Compound & Case & Functional & Remark & Result \\
\hline
near-interface Ga dangling bond (three N neighbours) with an extra O, Al$_{2}$O$_{3}$ on Al$_{0.25}$Ga$_{0.75}$N(0001) & depth 0.8 Å in the Al$_{0.25}$Ga$_{0.75}$N, Ga-polar (0001) face against Al$_{2}$O$_{3}$, interface 1 & DFT (r2SCAN) & one site in one model; the site was built around H, so may be tight; a lower structure may be missing; the passivant also bonds to other atoms; not checked against measurements & passivation reaction energy (negative if exothermic) exchanging atoms with O2 molecules (Fermi level at mid-gap of Al0.25Ga0.75N) -1.68 eV; passivation reaction energy (negative if exothermic) from H2O, releasing H2 (Fermi level at mid-gap of Al0.25Ga0.75N) 0.81 eV \\
V_P + O near the Al$_{2}$O$_{3}$/InP(001) interface with In termination & 2.0 Å inside InP from interface 1, the cation-terminated top InP (001) surface capped by Al$_{2}$O$_{3}$ & DFT (r2SCAN) & one site in one model; includes a wider rearrangement of the stack; not checked against measurements & passivation reaction energy (negative if exothermic) exchanging atoms with O2 molecules (Fermi level at mid-gap of InP) -2.82 eV; passivation reaction energy (negative if exothermic) from H2O, releasing H2 (Fermi level at mid-gap of InP) -0.33 eV \\